First-principles data

According to MS-PBEl, Sc₂ZrZn₆ [P6/mmm, #191] (remark: doubtful: it includes the strain energy of another functional's geometry) has an energy of formation of -0.37 eV per atom. According to DFT (PBEsol), PbCdTe2 [Pmc21] has an energy of formation of -0.25 eV per atom. According to MACE-MPA-0 (machine-learned potential), CdGeO3 [R-3c] has an energy of formation of -1.48 eV per atom. At the PET-OMat-S (machine-learned potential) level, ZrV₂N₃ [P4/nmm, #129] shows an energy of formation of -1.21 eV per atom. According to optPBE-vdW, Sr₂Al₃Ga₅S₁₄ [P1, #1] (remark: doubtful: it includes the strain energy of another functional's geometry) has an energy of formation of -1.20 eV per atom. At the r²SCAN+SOC level, Ca₂Os₂Si₂C [C2/m, #12] shows an energy of formation of -0.58 eV per atom. At the r2SCAN meta-GGA level, MgCu₂SiS₂Se₂ [C2, #5] shows an energy of formation of -0.75 eV per atom. According to PET-MAD-S 1.6 (machine-learned potential), Sc₄AsSbPBi [P2/m, #10] has an energy of formation of -1.21 eV per atom. At the PBEsol+D3 level, Ni2In-type magnesium stannide [P6₃/mmc, #194] shows an energy of formation of -0.11 eV per atom. Experimentally, Mg2Sn (Fm-3m) has a formation enthalpy of -18.3 kcal/mol (298 K). At the PET-OMAD-S (machine-learned potential) level, Ti₂CuAg₃ [P-6m2, #187] shows an energy of formation of 0.03 eV per atom. At the rVV10 level, Sn3CdO4 [Amm2] shows an energy of formation of -1.30 eV per atom. According to HSE06 hybrid DFT, Sn₃Si₂Ge₄C₃ [Cm, #8] has an energy of formation of 0.43 eV per atom.